Calculated properties

Compound & Symmetry & Theory & Result \\
\hline
Li$_{2}$AuSb & F$\bar{4}$3m, No. 216 & r²SCAN with spin-orbit coupling & electronic band gap (r2SCAN meta-GGA, SOC included) 0.00 eV; non-trivial energy gap calculated with r2SCAN 0.00 eV \\
rhombohedral Bi2Se3 & R-3m & r²SCAN with spin-orbit coupling & electronic band gap (r2SCAN meta-GGA, SOC included) 0.00 eV; non-trivial energy gap calculated with r2SCAN 0.00 eV \\
ZrSiPo & P4/nmm, No. 129 & r²SCAN with spin-orbit coupling & electronic band gap (r2SCAN meta-GGA, SOC included) 0.00 eV; non-trivial energy gap calculated with r2SCAN 0.00 eV \\
half-Heusler HfIrSb & - & r²SCAN with spin-orbit coupling & electronic band gap (r2SCAN meta-GGA, SOC included) 1.26 eV; non-trivial energy gap calculated with r2SCAN 0.00 eV \\
Cs$_{2}$PbBi$_{2}$Te$_{5}$ & R3m, No. 160 & r²SCAN with spin-orbit coupling & electronic band gap (r2SCAN meta-GGA, SOC included) 0.35 eV \\
rock-salt LaP & Fm-3m & r²SCAN with spin-orbit coupling & electronic band gap (r2SCAN meta-GGA, SOC included) 0.07 eV; non-trivial energy gap calculated with r2SCAN 0.00 eV \\
BaCaPb & P4/nmm, No. 129 & r²SCAN with spin-orbit coupling & electronic band gap (r2SCAN meta-GGA, SOC included) 0.12 eV; non-trivial energy gap calculated with r2SCAN 0.00 eV \\
HfTe & P$\bar{6}$m2, No. 187 & r²SCAN with spin-orbit coupling & electronic band gap (r2SCAN meta-GGA, SOC included) 0.00 eV \\
Th$_{3}$ScPb$_{3}$Bi & R3m, No. 160 & r²SCAN with spin-orbit coupling & electronic band gap (r2SCAN meta-GGA, SOC included) 0.00 eV \\
CaThN$_{2}$ & R$\bar{3}$m, No. 166 & r²SCAN with spin-orbit coupling & electronic band gap (r2SCAN meta-GGA, SOC included) 1.33 eV; non-trivial energy gap calculated with r2SCAN 0.00 eV \\
TeI & Cm, No. 8 & r²SCAN with spin-orbit coupling & electronic band gap (r2SCAN meta-GGA, SOC included) 0.42 eV; non-trivial energy gap calculated with r2SCAN 0.00 eV \\
Pb$_{2}$GeSe$_{3}$ & P$\bar{3}$m1, No. 164 & r²SCAN with spin-orbit coupling & electronic band gap (r2SCAN meta-GGA, SOC included) 0.00 eV; non-trivial energy gap calculated with r2SCAN 0.00 eV \\